crystal & symmetry & system & method & remark & result \\
\hline
Ga1 In1 O2 & R$\bar{3}$m & - & MACE-MPA-0+D3(BJ) (machine-learned potential) & - & volume 13.1 Å³/atom \\
Ge2 Mg1 Ru2 & P4/mbm & neutral Mg-on-Ge antisite, vs. pure elements, 30 atoms/cell & SevenNet-0 (machine-learned potential) & - & defect formation energy -0.27 eV \\
B1 Fe1 Ta1 & P$\bar{6}$2m & (10$\bar{1}$0)-oriented surface, 10.2 Å thick layer & HSE06 hybrid DFT & doubtful & work function 3.85 eV \\
Al1 N1 Ti2 & P6$_{3}$/mmc & - & PBEsol+DMFT & - & largest lasting moment of a d shell in the paramagnet 0.098 μB; largest instantaneous moment of a d shell 1.553 μB \\
Hf4GaGeC2 & P-6m2 & (11-20) surface, 4.9 Å film & DFT (PBEsol) & - & work function 3.51 eV \\
Mn2CoS2O4 & Cm & - & r2SCAN+rVV10 & - & density 4.238 g/cm³; mean distance to the nearest neighbour 1.974 Å; lattice constant a 15.36 Å; lattice constant b 2.889 Å; lattice constant c 5.247 Å; β of the conventional cell 90.90 ° \\
Au1 Rh3 Y2 & R$\bar{3}$m & neutral vacancy on the Y sublattice, 24-atom supercell & v2-sregTM & - & density of states within about 0.4 eV of the Fermi level 0.784 states/eV per atom \\
Eu1 Rh1 Si3 & I4mm & - & DFT (PBEsol) & - & volume 17.0 Å³/atom \\
Ge3 I5 La6 & P$\bar{1}$ & neutral vacancy on the La sublattice (next to 4 Ge and 2 I), 28-atom supercell & DFT-LDA & - & density of states within about 0.4 eV of the Fermi level 0.426 states/eV per atom \\
C2 Hf1 N2 Ti3 & R3m & (11$\bar{2}$0)-oriented surface, 7.7 Å thick layer & r2SCAN+SOC & - & work function 3.33 eV \\
Pd6SnBi2 & Cm & - & r2SCAN meta-GGA & - & lattice constant a 5.713 Å; lattice constant b 5.714 Å; lattice constant c 11.03 Å \\
CrB-type nickel monoboride & - & F substituting for B, 1-in-12 replacement & PET-MAD-S 1.6 (machine-learned potential) & - & substitution energy -0.16 eV \\
Au1 Br7 Cs2 & I4/mmm & (100)-oriented surface, 15.9 Å thick layer & DFT (PBEsol) & - & ionization energy 6.21 eV \\
Al1 Na2 Sc1 Te4 & P2/m & - & DFT-LDA & - & theoretical band gap 0.00 eV \\
BeHfSi & P63/mmc & Ge substituting for Si, 1 in 24 & r2SCAN meta-GGA & - & lattice constant a 3.700 Å; lattice constant c 7.103 Å; mean distance from the doped site to its 3 nearest neighbours 2.158 Å; change in volume per atom 0.182 % \\
Mo2Se3Te & - & As substituting for Se (site 2 of 3) in a sheet, 1 in 18 & r2SCAN meta-GGA & doubtful & work function 5.68 eV \\
In2 Sb1 Se1 & P4/mmm & Sn substituting for In (next to 2 Sb and 4 Se), 1-in-16 replacement & r2SCAN meta-GGA & doubtful & substitution energy 0.32 eV \\
Si11C & Pmm2 & As substituting for Si (site 5 of 7), 1 in 44 & HSE06 hybrid DFT & doubtful: it includes the strain energy of another functional's geometry & substitution energy 0.03 eV \\
CuAu-ordered CuInS2 & P-4m2 & Au substituting for In, 1 in 8 & DFT (PBEsol) & doubtful & substitution energy 1.93 eV \\
As1 Ge1 Nb1 & P4/nmm & neutral native Ge interstitial, 24-atom supercell & r2SCAN meta-GGA & - & largest shift of a host atom 0.328 Å \\
Pd4 Pt1 Rh1 & C2/m & - & TM & - & density of states within about 0.4 eV of the Fermi level 1.811 states/eV per atom \\
Al7 As2 P4 Sb1 & R3m & neutral vacancy on the P sublattice (site 3 of 4), vs. pure elements, 56 atoms/cell & HSE06 hybrid DFT & doubtful: it includes the strain energy of another functional's geometry & defect formation energy 4.40 eV \\
Ca1 Mg1 Sb2 & - & (100) thin film, ~9 Å thick ({100} of the parent tetragonal lattice), outermost Mg replaced by Cd & DFT (PBEsol) & - & electron affinity 3.92 eV \\
Al1 In1 Se3 & Cmc2$_{1}$ & neutral Se-on-Al antisite, vs. pure elements, 30 atoms/cell & N12 & doubtful: it includes the strain energy of another functional's geometry & defect formation energy 3.06 eV \\